[LAK ΔSCF on r2SCAN geometries] amorphous oxide of In and Ga in the atomic ratio 1:5, hydroxyl's O at interstitial H (charge +1) (remark: a learned potential made the glass; without the cell's charged background, about 0.2 eV higher per unit of positive charge; some sites include a lasting rearrangement of the glass): site-averaged oxygen 1s core-electron binding energy shift (ΔCEBE) for the 4 sites bonded to 1 indium and 2 gallium atoms, relative to the oxygen mean in the defect-free film = 1.53 eV